Within r²SCAN, Rh<sub>5</sub>Sc<sub>2</sub>Te [Pbam] is found to have an avg. Im ε<sub>inter</sub> for λ from 800 to 2500 nm of 35.

Zn2MnO4 [P4322] was studied in r²SCAN+U, where its Pugh's ratio B/G equals 2.57, its longitudinal speed of sound equals 6.98 km/s, its transverse elastic wave velocity v<sub>t</sub> equals 3.53 km/s, its v<sub>m</sub> equals 3.96 km/s, its Debye temperature θ<sub>D</sub> equals 541 K and its κ<sub>ph</sub>,min equals 1.6 W/(m·K).

Within r²SCAN+rVV10, C<sub>8</sub>H<sub>6</sub>EuNO<sub>8</sub> [P-1] is found to have a stiffness coefficient c<sub>44</sub> of 13.3 GPa, a stiffness coefficient c<sub>55</sub> of 13.1 GPa, a stiffness coefficient c<sub>66</sub> of 12.6 GPa, a stiffness coefficient c<sub>14</sub> of 4.5 GPa, a stiffness coefficient c<sub>15</sub> of 7.7 GPa and a stiffness coefficient c<sub>16</sub> of 7.8 GPa.

Within r²SCAN, AlGaSr [P4/nmm] is found to have a worst-axis ρ<sub>0λ</sub> of 178 ×10⁻¹⁶ Ω m².

Ta8Ni [I4/mmm] was studied in r²SCAN, where its Ta–Ni nearest-neighbor distance equals 2.78 Å and its shortest Ta–Ta bond length equals 2.80 Å.

Within r²SCAN, AlGa<sub>4</sub>In [C2/m] is found to have a number of electrons in occupied 4p states per Ga atom of 2.0, an occupied Ga 4p band center relative to the Fermi level of -3.78 eV, a number of electrons in occupied 3p states per Al atom of 1.8 and an occupied Al 3p band center relative to the Fermi level of -4.54 eV.

Within r²SCAN, Sc2NbC2 [R-3m] is found to have an imaginary dielectric function ε<sub>2</sub> (interband only) at 3 eV of 9.0 and an imaginary dielectric function ε<sub>2</sub> (interband only) at 5 eV of 8.6.

Within r²SCAN, In<sub>2</sub>La<sub>3</sub>Ge [P-3m1] is found to have a Bader volume averaged over La sites of 25.3 Å3, a Bader volume averaged over In sites of 33.0 Å3 and a Bader volume averaged over Ge sites of 33.4 Å3.